| Crystal | Theory | Remark | log₁₀ of the per-pore translocation rate in s⁻¹ from gas at 25 °C and 1 bar | log₁₀ of the per-pore translocation rate in s⁻¹ from gas at 400 °C and 1 bar |
|---|---|---|---|---|
| one O2 molecule on free-standing monolayer h-BN with a four-atom hole (one N and its three neighbours) whose 6 rim atoms are replaced by O | transition-state theory on HSE06-D3(BJ) on r2SCAN+rVV10 geometries | not checked against measurements; rough, by a factor of ten or more; no tunnelling | -5.8 | 0.2 |
| one He atom on free-standing graphene with a six-atom hole (one ring) whose 6 rim atoms each carry one H | transition-state theory on rev-vdW-DF2 on r2SCAN+rVV10 geometries | not checked against measurements; rough, by a factor of ten or more; no tunnelling | -1.3 | 3.3 |
| one Cl2 molecule on free-standing graphene with a six-atom hole (one ring) whose 6 rim atoms are replaced by O | transition-state theory on rev-vdW-DF2 on r2SCAN+rVV10 geometries | not checked against measurements; rough, by a factor of ten or more; no tunnelling | -3.9 | 1.1 |